{"formula": "TaMo2B6", "sg": "P6/mmm", "case": "neutral Ta vacancy, 36-atom cell", "xc": "DFT-PBEsol", "electronic density of states near the Fermi level (within about 0.4 eV) [states/eV per atom]": 0.386}
{"formula": "orthorhombic MoPt2Si3", "sg": "Pmc2_1", "case": "Zn_Si (next to 2 Mo, 4 Pt and 2 Si), sublattice concentration 1/12", "xc": "DFT-PBE", "electronic density of states near the Fermi level (within about 0.4 eV) [states/eV per atom]": 0.217}
{"formula": "hexagonal TiCoSi", "sg": "P-62m", "case": "Ge_Si (next to 6 Co and 3 Ti), dopant: Ge, 11.1%", "xc": "PBE+rVV10L", "electronic density of states near the Fermi level (within about 0.4 eV) [states/eV per atom]": 0.737}
{"formula": "trigonal NbSi2C3", "sg": "P3m1", "case": "P_C (next to 1 Nb and 3 Si), sublattice concentration 1/12", "xc": "PW91", "electronic density of states near the Fermi level (within about 0.4 eV) [states/eV per atom]": 0.325}
{"formula": "ζ-Nb4C3", "xc": "DFT-PBEsol", "electronic density of states near the Fermi level (within about 0.4 eV) [states/eV per atom]": 0.348}
{"formula": "rhombohedral copper gallium telluride (CuGaTe2)", "sg": "R3m", "xc": "revPBE", "remark": "doubtful: the average over energy may be far from the value at the Fermi level itself, and can even change the other way", "electronic density of states near the Fermi level (within about 0.4 eV) [states/eV per atom]": 0.189}
{"formula": "MoHf2C3", "sg": "P63mc", "case": "N substituting for C (next to 1 Hf and 3 Mo), 16.7% N", "xc": "LAK", "remark": "doubtful: the average over energy may be far from the value at the Fermi level itself, and can even change the other way", "electronic density of states near the Fermi level (within about 0.4 eV) [states/eV per atom]": 0.621}
{"formula": "orthorhombic W2MoS6O3", "sg": "Cmmm", "xc": "DFT-PBE", "electronic density of states near the Fermi level (within about 0.4 eV) [states/eV per atom]": 0.337}
{"formula": "tetragonal Mg6HgSn", "sg": "P4/mmm", "xc": "DFT-PBE", "electronic density of states near the Fermi level (within about 0.4 eV) [states/eV per atom]": 0.391}
{"formula": "trigonal V2N3", "sg": "P-3m1", "case": "Mo_V, sublattice concentration 1/14", "xc": "DFT-PBEsol", "electronic density of states near the Fermi level (within about 0.4 eV) [states/eV per atom]": 0.454}
{"formula": "AuAgIn", "sg": "F-43m", "case": "Mg substituting for In, 1 in 8", "xc": "DFT-PBEsol", "remark": "doubtful", "electronic density of states near the Fermi level (within about 0.4 eV) [states/eV per atom]": 0.372}
{"formula": "face-centered cubic technetium", "case": "Ru_Tc, sublattice concentration 1/27", "xc": "DFT-PBE", "electronic density of states near the Fermi level (within about 0.4 eV) [states/eV per atom]": 1.098}
{"formula": "orthorhombic WFeCo2Sb2", "sg": "Pmma", "case": "Vac_Co^{0} (next to 2 Fe, 5 Sb and 4 W), 24-atom simulation cell", "xc": "DFT-PBEsol", "electronic density of states near the Fermi level (within about 0.4 eV) [states/eV per atom]": 1.052, "DOS spin polarization near E_F [%]": -34.73, "total magnetization of the cell [Bohr magnetons]": 11.94, "maximum local spin moment [Bohr magnetons]": 2.500}
{"formula": "In2AlP2Sb", "sg": "I4mm", "xc": "DFT-PBE", "electronic density of states near the Fermi level (within about 0.4 eV) [states/eV per atom]": 0.327}
{"formula": "cubic CoFe", "sg": "Pm-3m", "xc": "DFT-PBEsol", "remark": "doubtful", "electronic density of states near the Fermi level (within about 0.4 eV) [states/eV per atom]": 0.740, "DOS spin polarization near E_F [%]": -56.90}
{"formula": "orthorhombic ordered Hf0.5Ti0.5Si2", "sg": "Amm2", "case": "Si_Hf^{0}, 30-atom simulation cell", "xc": "DFT-PBE", "electronic density of states near the Fermi level (within about 0.4 eV) [states/eV per atom]": 0.290}
{"formula": "HfTiCO", "sg": "R3m", "case": "Sn substituting for Ti, 1 in 7", "xc": "r²SCAN+rVV10", "electronic density of states near the Fermi level (within about 0.4 eV) [states/eV per atom]": 0.312}
{"formula": "monoclinic ordered Ta0.5Nb0.5Ru3", "sg": "C2/m", "xc": "DFT (LDA)", "electronic density of states near the Fermi level (within about 0.4 eV) [states/eV per atom]": 1.001}
{"formula": "HfNbN2", "sg": "P3m1", "xc": "DFT-PBEsol", "electronic density of states near the Fermi level (within about 0.4 eV) [states/eV per atom]": 0.348}
{"formula": "monoclinic TaNbCN", "sg": "Pm", "case": "O_C (next to 2 Nb and 4 Ta), dopant: O, 12.5%", "xc": "AM05", "electronic density of states near the Fermi level (within about 0.4 eV) [states/eV per atom]": 0.430}
{"formula": "orthorhombic molybdenum trisulfide (MoS3)", "sg": "Imma", "case": "Mo_S^{0} (2-fold site), 32-atom simulation cell", "xc": "DFT-PBEsol", "electronic density of states near the Fermi level (within about 0.4 eV) [states/eV per atom]": 0.539}
{"formula": "cubic BaCaRu2O6", "sg": "Fm-3m", "xc": "DFT-PBE", "electronic density of states near the Fermi level (within about 0.4 eV) [states/eV per atom]": 0.534, "DOS spin polarization near E_F [%]": -4.10, "isotropic shear modulus μ (Hill approximation) [GPa]": 77.84, "polycrystalline Young's modulus (Hill) [GPa]": 200.6, "maximum phonon frequency at Γ (simulation cell) [cm-1]": 656.7, "maximum local spin moment [Bohr magnetons]": 0.985}
{"formula": "orthorhombic CoNi2Si6", "sg": "Immm", "case": "Al_Si (next to 2 Co and 2 Ni), sublattice concentration 1/24", "xc": "DFT-PBE", "electronic density of states near the Fermi level (within about 0.4 eV) [states/eV per atom]": 0.174}
{"formula": "hexagonal Sr2Sc2CAs2", "sg": "P-6m2", "xc": "DFT-PBE", "electronic density of states near the Fermi level (within about 0.4 eV) [states/eV per atom]": 0.348}